{"formula": "cubic Laves phase TiCr2", "case": "Na-on-Ti substitution (Na_Ti), 1/8 substitution", "xc": "LDA", "electronic density of states near the Fermi level (within about 0.4 eV) [states/eV per atom]": 0.941}
{"formula": "HfTiC2", "sg": "P4/nmm", "xc": "WC", "electronic density of states near the Fermi level (within about 0.4 eV) [states/eV per atom]": 0.160}